Computed values

monoclinic Ge6Si (C2/m), (001) surface plane, 9.2-Å-thick slab passivated with hydrogen; PBE0@PBE; theoretical minimum direct band gap: 2.361 eV
rock-salt zinc(II) oxide; DFT-LDA; theoretical minimum direct band gap: 2.277 eV [lab value: ZnO (P63mc): band gap 3.34 eV]
monoclinic Bi2Sb2Se3Te3 (Cm), (010) surface plane, film thickness 4.2 Å; PBE+D3; theoretical minimum direct band gap: 1.658 eV
In3Al2As4Sb (R3m), (11-20) surface, 8.6 Å film; DFT (PBE); theoretical minimum direct band gap: 1.022 eV